{"compound": "KTa3O8", "space_group": "P2_1/c, #14", "method": "HSE06", "computed VBM–CBM gap [eV]": 5.01}
{"compound": "BaSe3", "space_group": "P-42_1m, #113", "method": "at 0 K, r2SCAN+rVV10", "largest clamped electro-optic coefficient [pm/V]": 1.06, "largest n³r at constant strain [pm/V]": 21.0, "best-direction ratio of clamped n³r to the dielectric constant along the field [pm/V]": 1.704}
{"compound": "Ti2V2Ni", "space_group": "I4/mmm", "system": "(105) surface, no spin", "method": "r2SCAN", "E_vac − E_F [eV]": 4.50}
{"compound": "PaTaO5", "space_group": "Pbcm, #57", "method": "r2SCAN", "compression modulus [GPa]": 182}
{"compound": "Y4C2F", "space_group": "R-3m, #166", "system": "temperature: 300", "method": "HSE06+D3", "τ_4ph⁻¹/τ_tot⁻¹ for heat-carrying phonons at T = 300 K (HSE06, Boltzmann equation) [%]": 15.9, "cutoff MFP giving half of the total lattice thermal conductivity at 300 K by the BTE with the HSE06 hybrid functional [nm]": 12.8}
{"compound": "Cu2ZnGeTe3S", "space_group": "Cm, #8", "method": "r2SCAN", "phonon mean-free-path at a normalised accumulated thermal conductivity of 0.5 at 300 K (Peierls–Boltzmann equation, r²SCAN) [nm]": 105.2, "fractional four-phonon contribution to the inverse lifetime of heat-carrying phonons at 300 K from Boltzmann transport theory at the r2SCAN level [%]": 12.5}
{"compound": "Zn3SbBr3", "space_group": "Pm, #6", "method": "HSE06 with spin-orbit coupling", "linear spin-splitting coefficient at the conduction band minimum (HSE06) [eV Å]": 0.24, "HSE06-calculated overall uniaxial share of spin polarisation at the conduction band edge [%]": 90, "difference between the minimum direct gap and the fundamental gap (HSE06+SOC) [eV]": 0.00, "HSE06 overall share of valence-band-edge spins along a single axis [%]": 99, "HSE06 VBM valley splitting [meV]": 0.000, "Rashba contribution to the spin texture at the conduction band edge (HSE06) [%]": 78}
{"compound": "Mg6TiO8", "space_group": "Fm-3m, #225", "method": "HSE06", "computed VBM–CBM gap [eV]": 5.55}
{"compound": "TaO", "space_group": "Pm-3m", "method": "PBEsol", "computed VBM–CBM gap [eV]": 0.00}
{"compound": "(12-31)-oriented La3MnFeS7 surface", "space_group": "P6_3, #173", "method": "r2SCAN", "remark": "may be polar", "surface energy σ [J/m²]": 0.75}
{"compound": "CoTe", "space_group": "P63/mmc", "method": "r2SCAN+rVV10, from the Fermi surface", "average plasma frequency ω_p [eV]": 2.09}
{"compound": "(11-23)-oriented Lu3AlO6 surface", "space_group": "R-3, #148", "method": "r2SCAN", "surface energy σ [J/m²]": 1.49}